Simulation summary

Compound; Space group; Theory; Result; observed
hexagonal Os3 Tc1; P6₃/mmc; r2SCAN; "density 19.78 g/cm³; energy above competing phases -14 meV/atom; cohesive energy 7.67 eV/atom; states at Fermi level 0.64 per eV per atom"; -
hexagonal Pd5 Te1; P6̄2m; r2SCAN; net magnetic moment 0.00 μB/atom; -
(120) orthorhombic La1 Ni8 Pr1 Ru2 surface; Pmmm; r2SCAN; surface energy 1.93 J/m2; -
triclinic Ga15 O40 Pt1 Rh1 Sn7; P1; r2SCANh; formation energy -1.82 eV/atom; -
monoclinic iron sesquioxide (Fe₂O₃); C2/m; r2SCAN; "shear modulus 27 GPa; Young's modulus 73 GPa"; Fe2O3 (hematite, R-3c): shear modulus = 91 GPa (298 K), Young's modulus = 275 GPa
monoclinic La14 O31 Zn10; Pm; r2SCAN+U; net magnetic moment 0.00 μB/atom; -
monoclinic Ag1 Co1 P2 S6; C2; r2SCAN+rVV10; volume 19.2 Å³/atom; -
RbCuGaSb2O8; Pm; r2SCAN; formation energy -1.58 eV/atom; -